Calculated properties

When tetragonal LaIr₂BeSi [P4/nmm] is calculated with PBE, the average volume per atom is 16.9 A^3/atom.